First-principles data

We ran DFT-LDA on Ti₅Ru₃ (space group No. 123) and found that its density of states within about 0.2 eV of the Fermi level is 0.725 states/eV per atom. When La₃Ga (space group No. 123) is calculated with HSE (remark: doubtful: it relaxed to a cell whose proportions differ from the given one's by over 8%), the density of states within about 0.2 eV of the Fermi level is 0.996 states/eV per atom and the mean Fermi velocity is 3.124 10⁵ m/s. We ran GGA-PBEsol on CoFe₃Ni₄ (space group No. 123) ([100], [001] shear strain component = +1.5%) and found that its density of states within about 0.2 eV of the Fermi level is 0.758 states/eV per atom, its spin polarisation near the Fermi level is -45.19 %, its largest spin moment on one atom is 2.508 μB, its energy relative to the unstrained cell is 1.119 meV/atom and its shear stress is 2.230 GPa. When Cr₃Ir (space group No. 223) (under 5 GPa pressure) is calculated with MS2, the density of states within about 0.2 eV of the Fermi level is 1.328 states/eV per atom. When 3R-niobium(IV) sulfide (under 2 GPa pressure) is calculated with vdW-DF-cx, the density of states within about 0.2 eV of the Fermi level is 0.903 states/eV per atom and the mean Fermi velocity is 2.462 10⁵ m/s. When SrPtGa₂Pb (space group No. 107) (under 10 GPa pressure) is calculated with GGA-PBEsol, the density of states within about 0.2 eV of the Fermi level is 0.347 states/eV per atom. We ran WC on Pd₇PbP₂ (space group No. 139) ((001) biaxial strain, ε = +1.2%) (remark: doubtful) and found that its density of states within about 0.2 eV of the Fermi level is 0.459 states/eV per atom. We ran HSE on Ta₂MoPt (space group No. 123) and found that its density of states within about 0.2 eV of the Fermi level is 0.711 states/eV per atom and its mean Fermi velocity is 4.428 10⁵ m/s.